DFT results

We ran r2SCAN meta-GGA on an O atom (bonded to 2 Ga and 1 Zn; 2.91 Å from the defect) (the higher in coupling of 2 such) at an O vacancy (charge 0; the missing O was bonded to 3 Ga; nearest metals Ga at 1.6 Å, Ga at 1.7 Å, Ga at 2.4 Å, Ga at 2.8 Å and Zn at 3.1 Å) in amorphous gallium zinc oxide with an atomic Ga:Zn ratio of 2:1 (remark: such values missed their lab check; a learned potential made the glass; includes a lasting rearrangement of the glass) and found that its quadrupole coupling C_Q of ¹⁷O is 5.66 MHz and its field-gradient asymmetry η is 0.07.

We ran PBEsol on r2SCAN geometries on Sn dissolved in CoSi2 (cobalt disilicide) (space group #225) (rich limits set by the pure elements or spontaneous vacancies, ignoring other compounds) (remark: not checked against measurements) and found that its equilibrium activation energy of diffusion as an interstitial, from its most stable site (Co-rich) is 4.70 eV and its equilibrium activation energy of diffusion as an interstitial, from its most stable site (Si-rich) is 3.83 eV.